Q: What does DFT-r2SCAN give for the N–vacancy pair in Si (most stable configuration on the diffusion path) (remark: this method missed its lab check)?
A: The minimum principal component of the elastic dipole tensor for q = 0 (positive = expansive) is -35.7 eV, the intermediate principal elastic dipole component, charge 0 (sign convention: positive = expansive) is -20.6 eV and the largest principal value of the elastic dipole tensor in charge state 0 (positive for lattice expansion) is -2.8 eV.

Task: estimate the DFT-HSE06 result for a Br dopant on an O site in baddeleyite-type HfO₂ (lowest-energy structure taken separately for each charge) (remark: not checked against measurements).
Answer: P_min (q = +3, E_F at VBM), lowest principal value of the elastic dipole tensor P_ij (P > 0 for expansion) 13.2 eV, P_2 (principal elastic dipole components ordered P_1 ≤ P_2 ≤ P_3, positive = expansive), q = +3, E_F = E_VBM 15.8 eV and elastic dipole tensor, max. principal value (q = +3, E_F at VBM, > 0 for expansion) 23.9 eV

Task: estimate the DD-r2SCAN result for a defect pair of H at an interstitial site and a Ge dopant on a Si site in beta-N₄Si₃ (lowest-energy structure taken separately for each charge) (remark: not checked against measurements).
Answer: P_min (q = +1, E_F at VBM), lowest principal value of the elastic dipole tensor P_ij (P > 0 for expansion) 8.5 eV, P_2 (principal elastic dipole components ordered P_1 ≤ P_2 ≤ P_3, positive = expansive), q = +1, E_F = E_VBM 9.6 eV and elastic dipole tensor, max. principal value (q = +1, E_F at VBM, > 0 for expansion) 11.1 eV

Q: What does RPBE give for Ta on Al's site in θ-CuAl2 in I4/mcm (remark: not checked against measurements)?
A: The minimum principal component of the elastic dipole tensor (positive = expansive) is -0.7 eV, the intermediate principal elastic dipole component (sign convention: positive = expansive) is -0.2 eV and the highest principal component of the elastic dipole tensor, P_max (positive for expansion of the host) is 0.5 eV.

Q: What does DFT-HSE06 give for Ca at an interstitial site in GaN (most stable configuration on the diffusion path) (remark: not checked against measurements)?
A: The P_min (q = +2, E_F at VBM), lowest principal value of the elastic dipole tensor P_ij (P > 0 for expansion) is 17.5 eV, the P_2 (principal elastic dipole components ordered P_1 ≤ P_2 ≤ P_3, positive = expansive), q = +2, E_F = E_VBM is 27.7 eV and the elastic dipole tensor, max. principal value (q = +2, E_F at VBM, > 0 for expansion) is 27.7 eV.

Q: What does DFT-HSE06 give for Si on Al's site next to a vacancy of Al in α-Al2O3 in R-3c (in its lowest form at each charge) (remark: not checked against measurements)?
A: The P_min (q = -2, E_F at VBM), lowest principal value of the elastic dipole tensor P_ij (P > 0 for expansion) is -2.9 eV, the P_2 (principal elastic dipole components ordered P_1 ≤ P_2 ≤ P_3, positive = expansive), q = -2, E_F = E_VBM is 3.4 eV and the elastic dipole tensor, max. principal value (q = -2, E_F at VBM, > 0 for expansion) is 3.4 eV.

Q: What does DFT-HSE06 give for a Sn dopant on a Si site in alpha-quartz O₂Si (lowest-energy structure taken separately for each charge) (remark: not checked against measurements)?
A: The minimum principal component of the elastic dipole tensor for q = 0 (positive = expansive) is -0.5 eV, the intermediate principal elastic dipole component, charge 0 (sign convention: positive = expansive) is 2.6 eV and the largest principal value of the elastic dipole tensor in charge state 0 (positive for lattice expansion) is 5.9 eV.

Q: What does DFT-PBEsol give for Ta at an interstitial site in AlN (most stable configuration on the diffusion path) (remark: the supercell may bias an open shell's anisotropy; not checked against measurements)?
A: The P_min (q = +2, E_F at VBM), lowest principal value of the elastic dipole tensor P_ij (P > 0 for expansion) is 15.8 eV, the P_2 (principal elastic dipole components ordered P_1 ≤ P_2 ≤ P_3, positive = expansive), q = +2, E_F = E_VBM is 18.8 eV and the elastic dipole tensor, max. principal value (q = +2, E_F at VBM, > 0 for expansion) is 38.9 eV.

Q: What does DFT-HSE06 give for interstitial Ge in 4H-SiC in P63mc (in the lowest form on its migration path) (remark: a rival form or path lies close; not checked against measurements)?
A: The minimum principal component of the elastic dipole tensor for q = 0 (positive = expansive) is 17.9 eV, the intermediate principal elastic dipole component, charge 0 (sign convention: positive = expansive) is 33.3 eV and the largest principal value of the elastic dipole tensor in charge state 0 (positive for lattice expansion) is 57.4 eV.

Q: What does DFT-HSE06 give for Zn on La's site next to a vacancy of La in hexagonal La2O3 in P-3m1 (in the lowest form on its migration path) (remark: the pair may not be bound; a rival form or path lies close; not checked against measurements)?
A: The P_min (q = -4, E_F at VBM), lowest principal value of the elastic dipole tensor P_ij (P > 0 for expansion) is 1.1 eV, the P_2 (principal elastic dipole components ordered P_1 ≤ P_2 ≤ P_3, positive = expansive), q = -4, E_F = E_VBM is 5.6 eV and the elastic dipole tensor, max. principal value (q = -4, E_F at VBM, > 0 for expansion) is 6.1 eV.

Task: estimate the DFT-HSE06 result for a Mn dopant on a Hf site in HfO₄Si in #141 (lowest-energy structure taken separately for each charge) (remark: the supercell may bias an open shell's anisotropy; not checked against measurements).
Answer: minimum principal component of the elastic dipole tensor for q = 0 (positive = expansive) -11.6 eV, intermediate principal elastic dipole component, charge 0 (sign convention: positive = expansive) -11.2 eV and largest principal value of the elastic dipole tensor in charge state 0 (positive for lattice expansion) 0.7 eV

Q: What does DFT-HSE06 give for a defect pair of a Si dopant on a Ga site and a C dopant on an O site in β-Ga₂O₃ in #12 (lowest-energy structure taken separately for each charge) (remark: the supercell may bias an open shell's anisotropy; not checked against measurements)?
A: The minimum principal component of the elastic dipole tensor for q = 0 (positive = expansive) is -4.7 eV, the intermediate principal elastic dipole component, charge 0 (sign convention: positive = expansive) is 0.3 eV and the largest principal value of the elastic dipole tensor in charge state 0 (positive for lattice expansion) is 3.7 eV.